- YTaN$_{2}$ (10$\bar{1}$0) (R$\bar{3}$m), 5.6-Å-thick slab: DFT-PBEsol density of states within about 0.2 eV of the Fermi level 0.595 states/eV per atom
- Sc$_{4}$Pt$_{3}$Ga (R$\bar{3}$m), Si atom occupying a Ga lattice site, 1 in every 4 substituted: HSEsol density of states within about 0.4 eV of the Fermi level 0.430 states/eV per atom
- MgAl$_{2}$GeN$_{4}$ (I$\bar{4}$2m): DFT-PBEsol volume 11.1 Å³/atom
- tetragonal Zn₄SeSTe₂ (I4̄): PET-MAD-S 1.6+D3(BJ) (machine-learned potential) formation energy -0.74 eV/atom
- A15 Nb3Pt (Pm-3n), Mo substituting for Pt, 1 in 8: rev-vdW-DF2 (remark: doubtful: it includes the strain energy of another functional's geometry) substitution energy 1.21 eV
- RhPtPd$_{4}$ (001) (C2/m), 12.6-Å-thick slab: HSE12 computed band gap 0.00 eV
- Zr$_{2}$MoGe$_{2}$ (100) (P4/mbm), 10.2-Å-thick slab: HISS+SOC computed band gap 0.00 eV
- AuAg4Sn, (010) film, about 9 Å thick (on the ordered crystal's own axes): HSEsol density of states within about 0.2 eV of the Fermi level 0.289 states/eV per atom